DFT results

Task: estimate the PBEsol result for a (110)-oriented rock-salt SrO/BaO superlattice (1 and 1 cation planes in turn, stress-free, space group P4mm, pseudocubic axes a ≤ b) (remark: not checked against measurements; functionals disagree on how polar it is).
Answer: mean Sr polar displacement ⟨ua⟩ 0.000 Å, mean Sr polar displacement ⟨ub⟩ 0.000 Å and c component of the average Sr polar displacement 0.147 Å

Q: What does HSE06 give for Ti at the Hf position (TiHf) in monoclinic hafnium dioxide (space group P2₁/c) (net spin 0 μB at charge 0 and 1 μB at charge -1)?
A: The acceptor ionization energy (−/0) is 3.74 eV and the trap depth Ec − Et (−/0) is 1.98 eV.

Q: What does PBEsol give for Ta_3/hydroxylated α-Al₂O₃(0001) with 15.3 μ-OH per nm² (unreacted with the surface) (remark: the same calculation in r2SCAN+rVV10 missed its lab check; rests on an intact structure that is metastable against reacting with the surface)?
A: The energy of the heaped or upright form less the flat-lying form is -0.35 eV.

Task: estimate the rev-vdW-DF2 with HSE06 band edges result for Sb at the In position (SbIn) in IGZO (space group R3m) (with the pure elements as reservoirs) (remark: not checked against measurements).
Answer: formation energy for EF in the middle of the band gap -0.53 eV and preferred defect charge q with the electron chemical potential at mid-gap 2 e

Q: What does TASK on r2SCAN geometries give for Si:Sn (Fd-3m, 3.12 at.% substitutional, N_Sn = 1.5×10²¹ cm⁻³) (periodic array of neutral dopants, at the undoped r2SCAN lattice, no spin-orbit coupling) (remark: not checked against measurements)?
A: The zone-folding-corrected conduction-band group velocity relative to the undoped band's, at the Fermi level that one electron per dopant would give is 1.01, the unfolded conduction-band spectral weight at the Fermi level expected for one electron per dopant is 98 %, the Sn character of the CB (at EF for 1 e⁻ per dopant) is 4.4 % and the pre-doping CB weight on the replaced atom at EF for 1 e⁻ per dopant is 3.1 %.

Task: estimate the DD-r2SCAN result for Ge in an interstitial position (Geᵢ) in elemental silicon-I (in its lowest form at each charge).
Answer: lowest eigenvalue of the elastic dipole tensor in charge state 0 (positive for lattice expansion) 4.3 eV, intermediate principal elastic dipole component, charge 0 (sign convention: positive = expansive) 7.3 eV and largest principal value of the elastic dipole tensor in charge state 0 (positive for lattice expansion) 16.5 eV

Task: estimate the PBEsol ΔSCF on r2SCAN+rVV10 geometries result for a Ta atom (in C8H24N4Ta; bonded to 4 N, and to Mo of the surface) of the adsorbed product of the step Ta(NMe2)5 → Ta(NMe2)4* + NMe2* on bare (110)-oriented molybdenum surface (coverage 0.89 per nm²) (remark: its lab check passed, but had no case like this; its calibration, in a metal, may not carry over; the product may have lower forms; less sure for a transition metal in a compound).
Answer: EB(Ta 4f7/2) (EF = 0, calibrated to one experimental line) 23.64 eV

Q: What does r2SCAN+rVV10 give for a Si atom (bonded to H and 3 Cl, and to N of the surface) of intact adsorbed SiHCl3 on clean TiN(100) slab (coverage 0.86 per nm²) (remark: at best metastable, as a reacted form is lower)?
A: The internuclear distance of the silicon-hydrogen bond is 1.54 Å, the shortest Si-Cl bond distance is 2.19 Å, the maximum Si–Cl bond length is 2.27 Å, the Si(adsorbate)-N(surface) bond distance is 1.72 Å and the height relative to the topmost heavy atom of the surface before adsorption is 1.9 Å.